Computed values

formula; space group; case; method; remark; result
Si; -; B_Si-Te_Si associate, charge 0, spin 1/2, about Cs symmetry, nucleus: Si with 4 Si at 2.36 Å, 8.13 Å from the atom with the most spin; DD-PBE0 on HSE06 geometries; "the cell is far too small for this state; sensitive to the k-mesh; the isotropic part lacks core polarization"; "isotropic HFCC of ²⁹Si -18.2 MHz; b(²⁹Si) (A∥ = a + 2b) -0.21 MHz"
hydroxylated rutile SnO2(110) at terminal and bridging OH coverages of 4.7 and 4.7 per nm²; -; reaction OH* + AcOH → OAc* + H2O (surface group's replacement), surface supercell of 1.29 nm²; transition-state theory on rev-vdW-DF2//r2SCAN+rVV10; "not checked against measurements; sensitive to the slab's thickness"; "common logarithm of the rate constant in s⁻¹ for the adsorbed reactant to cross the barrier at 300 °C 3.8; common logarithm of the rate constant in s⁻¹ for the adsorbed reactant to cross the barrier at 400 °C 5.0"
amorphous In-Ga-Zn oxide (In:Ga:Zn = 3:2:1); -; "O atom (bonded to 1 In and 2 Zn; 3.81 Å from the defect) at interstitial H (charge -1; as a hydroxyl; nearest metals Ga at 2.4 Å, Ga at 2.5 Å, Zn at 2.5 Å, In at 2.7 Å and In at 2.7 Å)"; LAK on r2SCAN geometries; "such values missed their lab check; a learned potential made the glass; it may ionize in a larger cell; metals trap two of the electrons, and in HSE06 such forms are almost never as stable as charge +1"; nuclear quadrupole coupling constant C_Q of ¹⁷O 4.28 MHz
Ag at the Σ5 symmetric tilt grain boundary with [001] tilt axis and (210) GB plane in bcc W; -; 0.90 nm² per solute atom; RPBE; only its sign in r2SCAN was checked against measurements; free-surface minus interface segregation energy per solute atom (Rice-Wang, negative = embrittling), with the solute at its as-cleaved surface site -0.50 eV
TaN(001)/amorphous Al2O3/TaN(001) with an excess of 4.8 O atoms nm⁻²; -; "interstitial O (2.0 Å into the amorphous Al2O3 from the electrode's outer plane; nearest its centre are O at 0.0 Å, Ta at 1.8 Å and Al at 1.9 Å) in a stack"; PBEsol on r2SCAN geometries; "atoms' shifts narrowly missed their lab check; one small model of the interface; the stack has a lower, rebuilt form; includes a wider rearrangement of the stack; atoms move off their sites"; "change in initial-state N 1s binding energy caused by the defect at one atom 3.1 Å from its centre 0.13 eV; change in initial-state Al 2p binding energy caused by the defect at one atom 3.5 Å from its centre -0.46 eV; change in initial-state Ta 4f binding energy caused by the defect at one atom 3.5 Å from its centre 0.07 eV"
cubic ordered Mg0.25Zn0.75Se; P-43m, #215; Sn_Zn defect, atomically ordered alloy; r2SCAN with HSE06 band edges; the host's gap may be too narrow; "charge-state transition level (+2/+1) referenced to the VBM 1.16 eV; charge-state transition level (+2/+1) under the CBM 1.48 eV; charge-state transition level (+1/0) referenced to the VBM 1.56 eV; charge-state transition level (+1/0) under the CBM 1.08 eV"
Se-for-anion substituted Pca21 Hf0.5Zr0.5O2, 1.56% of the anion sites; -; unstressed, one Hf16Zr16O63Se SQS, uniform polarization inversion, polar → tetragonal → reversed polar; HSE06 on r2SCAN+rVV10 geometries; "not checked against measurements; the tetragonal structure is distorted"; ferroelectric switching barrier 65.9 meV per formula unit
Si–C bond cleavage by HF in the low-k organosilicate cluster model Si(OH)3-CH3 in aqueous solution; -; 2 additional explicit H₂O, etchant at 1 mol L⁻¹, alternative pathway (associative) rather than the lowest found; DLPNO-CCSD(T)/CBS//B3LYP-D4 plus ωB97M-V/SMD solvation; this method missed its lab check; Δ‡G at 25 °C (greatest increase from the reactants or any preceding local minimum) 186.1 kJ mol⁻¹
Ge(100)-(2×1), with one OH and one H on each dimer, and every OH on the same side of the row; -; "band of the C-C stretch of CH3 bonded to C (mixed with the N-C stretch of CH3 bonded to N; the highest in wavenumber of 3 such; one mode per cell) at the reacting site after the step O-H* + Hf(NEtMe)4 → O-Hf(NEtMe)3* + HNEtMe, 1.3 nm² cell"; rev-vdW-DF2; the product may have lower forms; vibrational frequency in the harmonic approximation 1019 cm-1
tetragonal ZrSiO4; I4_1/amd, #141; As_i defect, atoms exchanged with reservoirs of the pure elements; HSE06; "a lower state may be missing; not checked against measurements"; "ΔE_f(q = +1) with the Fermi energy at the VBM 4.42 eV; ΔE_f(q = -1) with the Fermi energy at the VBM 12.45 eV; ΔE_f(q = -3) with the Fermi energy at the VBM 22.67 eV"
zb-GaN:Be,Zr with Be on 4.17% and Zr on 4.17% of cation sites; -; fully relaxed Ga44Be2Zr2N48 supercell, one special quasi-random structure; r2SCAN+rVV10; not checked against measurements; ΔE vs. wurtzite (B4) 25.6 meV per formula unit
N substituting for O near the SiO2/GaN interfaces on both polar faces; -; 1.3 Å deep in a-SiO2 on Ga-face GaN (0001), interface 1, 1 Ga + 1 Si neighbours; HISS; "one site in one model; includes a wider rearrangement of the stack; not converged with the cell's size; the same calculation in HSE06 missed its lab check"; thermodynamic charge transition level ε(+3/0) referenced to the GaN valence band maximum 1.42 eV
a-GaZnO (Ga:Zn = 1:2); -; "O atom (bonded to 4 Zn; 3.72 Å from the defect) at an O vacancy (charge 0; the missing O was bonded to 1 Ga and 3 Zn; nearest metals Zn at 1.4 Å, Ga at 1.7 Å, Zn at 1.9 Å, Zn at 2.4 Å and Zn at 3.4 Å)"; r²SCAN; "not checked against measurements; a learned potential made the glass; with the core hole its sign may differ"; "initial-state O 1s core-level binding energy shift relative to the O average in the defect-free film 0.09 eV; O 1s BE shift (initial state only, same atom, defective minus pristine) 0.08 eV"
bare Ir(111) surface; -; band of the symmetric C-H stretch of CH3 bonded to C (one mode per cell) at the reacting site after the step Ru(EtCp)2 → C14H17Ru* + H* (Ru(EtCp)2 dissociates at a C-H bond of an ethyl's CH3), simulation cell of 1.0 nm²; r2SCAN+rVV10; "not checked against measurements; the product may have lower forms"; integrated IR absorption intensity per cell, polarised along the surface normal 2.3 km/mol
initially bare α-Al2O3(1-102), after replacing 12.3 O per nm² by S; -; cell area 1.22 nm²; r2SCAN+rVV10; a rebuilt layer, which a real surface needn't reach; "mean net Bader charge before modification, lifted surface Al atoms bonded to 4 added S atoms 2.58 e; ⟨q_Bader⟩ after modification, lifted surface Al bonded to 4 added S 2.36 e"
the aqueous cleavage of the Si-N bond of SiF3-NHSi(NH2)3 (a cluster model of silicon nitride) by water (helped by H3PO4); -; 3 further explicit waters, etchant at 1 mol/L, associative path; PBE0-D3(BJ)/SMD//B3LYP-D4; this method missed its lab check; "G_rel of the reactant complex (RC) at 25 °C, with the infinitely separated reactants set to zero -12.3 kJ mol⁻¹; ΔG‡(TS1) vs. separated reactants (Si–O formation, 25 °C) 2.4 kJ mol⁻¹; G(first intermediate, adduct) − G(separated reactants) at 25 °C -10.1 kJ mol⁻¹; Gibbs free energy of the second transition state (H transfer) relative to the separated reactants at 25 °C -9.2 kJ mol⁻¹; Gibbs energy ΔG of the 2nd intermediate (addition complex) relative to the infinitely separated reactants at 25 °C -48.4 kJ mol⁻¹; TS3 free energy referenced to the free reactants (H transfer, 25 °C) -30.1 kJ mol⁻¹"
diffusion of the interstitial C along the coincidence interface of Al-terminated θ-CuAl2(001) with O-terminated α-quartz SiO2(0001); -; periodic interface cell with 3:5 surface cells, 15° between the lattices, SiO2 strain 3.5% × -0.4%; r²SCAN; "this method missed its lab check; an idealized interface; some host atoms leave their sites in the lowest form"; "energy barrier to migration along [010] 1.80 eV; energy barrier to migration along [-100] 1.80 eV; lowest-direction migration energy relative to bulk 0.95 eV; migration barrier in the easiest direction minus the bulk's, plus the segregation energy -0.16 eV"
non-crystalline In–Ga–Zn oxide with [In]:[Ga]:[Zn] = 5:1:3; -; "In atom (neighbours O at 2.07, 2.12, 2.15 and 2.23 Å; nearest metal Ga at 2.98 Å; 2.04 Å from the defect) with the most spin in its sphere at an O vacancy with one H 2.3 Å away (charge 0; as H on metal; the missing O was bonded to 3 In and 1 Zn; the metals nearest to the vacant site are In at 1.9 Å, In at 2.0 Å, In at 2.7 Å, Zn at 2.7 Å and In at 3.4 Å)"; LAK on r2SCAN geometries; "a learned potential made the glass; the structure isn't a minimum in HSE06; this form is never the stable one in HSE06"; "s contribution to the local spin moment in the PAW sphere 0.052 electrons; p-orbital spin population in the atom's PAW sphere 0.064 electrons; spin-up minus spin-down d occupation in the atom's PAW sphere 0.008 electrons"
adsorbed manganese cluster of 5 atoms on clean NiAl(110); -; putative global minimum, unreacted with the surface; RPBE; the same calculation in r2SCAN+rVV10 missed its lab check; "energy gain per atom on clustering of isolated adatoms (positive if clustering is favourable) 0.22 eV; E_(N−1) + E_1 − E_N (adsorbed clusters and isolated adatom) 0.55 eV; energy released per atom on forming the adsorbed cluster from free gas-phase atoms (positive if exothermic) 2.54 eV; energy to split into supported clusters of 3 and 2 atoms 0.80 eV"
orthorhombic LuAlSi; Cmcm, #63; (010)-oriented single crystal, current in the (010) plane at 90° to [100], completely diffuse boundary scattering at the surfaces; r2SCAN + a Boltzmann size-effect model; "not checked against measurements; its bulk resistivity comes from a calculation that missed its lab check"; "film resistivity ρ at t = 5 nm, T = 295 K 21.0 micro-ohm cm; film resistivity ρ at t = 10 nm, T = 295 K 17.6 micro-ohm cm; film resistivity ρ at t = 20 nm, T = 295 K 15.6 micro-ohm cm"
initially bare ZrN(100), after adsorbing 19.1 H per nm²; -; 0.84 nm² cell; rev-vdW-DF2//r2SCAN+rVV10; a rebuilt layer, which a real surface needn't reach; "work function (WF) 3.65 eV; work function change relative to the unmodified surface 0.92 eV"
P substituting for Ru at the Σ9 (221)[1-10] symmetric tilt grain boundary in CsCl-type RuAl; -; 3.75 solute atoms per nm²; LAK + Landauer transport; "the same calculation in r2SCAN missed its lab check on pure metals' clean boundaries; the solute changed the boundary's structure; may not be converged"; "impurity-induced excess boundary resistance (resistance × area) 0.595 fΩ m²; RA 1.50 fΩ m²; mean electron reflection probability 67.3 %; area-normalised Landauer conductance, G/A 0.4499 ×10¹⁵ S/m²"
Ti at the Σ7 (321)[-111] symmetric tilt grain boundary in fcc Rh; -; substituting for Rh, 1.23 solute atoms per nm²; r2SCAN + Landauer transport; "this method missed its lab check on pure metals' clean boundaries; the solute hardly binds there; the solute's site lies off the boundary plane; may not be converged"; "impurity-induced excess boundary resistance (resistance × area) 0.031 fΩ m²; RA 0.535 fΩ m²; mean electron reflection probability 55.3 %; area-normalised Landauer conductance, G/A 1.033 ×10¹⁵ S/m²"
rhombohedral LaAlO3; R-3c, #167; vanadium at the Al position; r²SCAN; -; "Q_Bader(V), q = +2 2.37 e; Q_Bader(V), q = +1 2.19 e; Q_Bader(V), q = 0 1.91 e; Q_Bader(V), q = -1 1.57 e"